First-principles data

beta-gallium oxide, Ca_{Ga}-Ti_{Ga} complex, charge 0, on the Ga site with 6 O at 1.94 to 2.07 Å, atom: Ca with 6 O at 2.15 to 2.35 Å, part of the defect
functional: PBEsol ΔSCF on r2SCAN geometries
remark: such values missed their lab check, which had only other elements
ΔEB(Ca 2p) relative to Ca_Ga (q = -1): 0.56 eV

cubic yttrium oxide, Al_{Y}-Ca_{Y} complex, charge -1, on the Y site with 6 O at 2.25 to 2.33 Å, atom: Ca with 6 O at 2.28 to 2.57 Å, part of the defect
functional: HSE06 ΔSCF on r2SCAN geometries
remark: such values missed their lab check, which had only other elements
ΔEB(Ca 2p) relative to Ca_Y (q = -1): 0.25 eV